BEEF-vdW gives P1 Re3 [I-4] (remark: doubtful: it includes the strain energy of another functional's geometry) a ΔHf of -0.02 eV/atom.
PBEsol gives CaAuBi [P63mc] a 589 nm reflectivity of 54.56 %, a refractive index at a wavelength of 589 nm of 4.547, an imaginary part of the refractive index at 589 nm of 3.042, a refractive index at a wavelength of 193 nm of 1.089 and an imaginary part of the refractive index at 193 nm of 2.098.
PBEsol predicts that As1 C2 Ti3 [P63/mmc] (-3% biaxial strain in the (10-10) plane) has a mean density of states in a window of roughly ±0.4 eV centred on EF of 0.377 states/eV per atom, an elastic strain energy of 22.16 meV atom⁻¹ and a mean biaxial stress (tension positive) of -10.78 GPa.
r2SCAN gives Au1 In3 Ni1 [P2/m] a mean density of states in a window of roughly ±0.2 eV centred on EF of 0.307 states/eV per atom.
LDA gives Ge2 O6 Sn1 [P-31m] (remark: doubtful) a mh* (harmonic average over directions) of 1.951 m₀.
r2SCAN predicts that NbW3Mo [Fmm2] (+3% uniaxial strain along [010], other dimensions held) has a theoretical band gap Eg of 0.00 eV.
PET-OMat-S (machine-learned potential) predicts that Ni1 Ta4 [I4/m] has a bulk elastic modulus of 195 GPa.
r2SCAN predicts that K1 S2 Sc1 Se2 Si1 [P21] has a theoretical band gap Eg of 2.23 eV.
MACE-MPA-0 (machine-learned potential) gives Co2 Ta1 [Fd-3m] (remark: without LO-TO splitting) a highest phonon wavenumber at q = 0 (without LO–TO splitting) of 339 cm⁻¹.
HSE06 predicts that Al1 Au1 Cu2 Mg4 [C2/m] (remark: doubtful) has a ΔHf of -0.20 eV/atom.
B3PW91 gives Ba1 Bi1 Cu1 Te3 [Cmcm] (remark: doubtful: the step to a band edge, which was taken from another method's bands, may not hold here) a theoretical band gap Eg of 1.76 eV.
HSE06 predicts that Fe1 La2 Li1 O6 [R-3] (-1% biaxial strain in the (11-20) plane) (remark: not the ground state) has a theoretical band gap Eg of 2.59 eV.